Simulation summary

cubic diamond (C), Se_C, charge +1, spin 1/2, about Cs symmetry, nucleus: C with 3 C at 1.52 to 1.53 Å and 1 Se at 1.84 Å, 1.84 Å from the atom with the most spin by DFT-HSE06 -> ¹³C isotropic hyperfine parameter a_iso 71.7 MHz, dipolar ¹³C hyperfine coupling constant T (A∥ = a_iso + 2T) 3.32 MHz, Voronoi spin population of the atom 0.029 electrons, PAW-sphere s spin population of the atom 0.009 electrons, p-projected spin magnetization within the atom's PAW sphere 0.016 electrons
4H-SiC, P_Si-P_C, 4H polytype, charge +1, spin 1/2, on the hexagonal site of C and the quasi-cubic site of Si, about Cs symmetry, nucleus: C with 4 Si at 1.88 to 1.89 Å, 4.49 Å from the atom with the most spin, mean of 2 alike by r2SCAN on HSE06 geometries (remark: this charge is never the stable one; in a test radical the isotropic part was over 25% off the all-electron value) -> ¹³C isotropic hyperfine parameter a_iso 18.0 MHz, dipolar ¹³C hyperfine coupling constant T (A∥ = a_iso + 2T) 0.75 MHz